Calculated properties

HSE06 on r2SCAN geometries gives a Ga atom (bonded to 4 O at 1.81 to 1.90 Å) (the higher in coupling of 2 such) in amorphous Ga-Zn oxide (Ga:Zn = 2:1) (defect-free, quenched sample 4) (remark: such values missed their lab check; a learned potential made the glass) a NQCC C_Q for Ga-71 of -12.9 MHz.
r2SCAN meta-GGA predicts that Pt migration by the interstitial mechanism in zinc-blende ZnS (F-43m) (path: the lowest for long-range travel, charge 0) (remark: not checked against measurements) has an Em(ΔV/V0 = -1.5%, hydrostatic strain) of 1.046 eV, an Em(ΔV/V0 = +1.5%, hydrostatic strain) of 1.098 eV, a migration energy at -2% biaxial strain in the (001) plane for the most favorable orientation of 1.182 eV, a migration energy at +2% biaxial strain in the (001) plane for the most favorable orientation of 1.145 eV, a migration energy at -1% strain under uniaxial stress along [110], most favorable orientation of 1.070 eV and a migration energy at +1% strain under uniaxial stress along [110], most favorable orientation of 1.044 eV.
rev-vdW-DF2 predicts that C adatom on Ir(211) already carrying 5.5 O atoms/nm² (surface cell area 1.09 nm²) has a nearest surface Ir distance from adsorbate C of 1.97 Å.
binary-encounter-Bethe (BEB) theory on G0W0 levels//ωB97X-D3(BJ) predicts that gaseous GeI3 (name: triiodogermyl radical) (remark: not checked against measurements) has a σ_ion (total, electron impact, 10 eV) of 0.320 Å², a σ_ion (total, electron impact, 12 eV) of 2.64 Å², a σ_ion (total, electron impact, 15 eV) of 6.90 Å², a σ_ion (total, electron impact, 20 eV) of 12.2 Å², a σ_ion (total, electron impact, 30 eV) of 17.9 Å² and a σ_ion (total, electron impact, 50 eV) of 20.6 Å².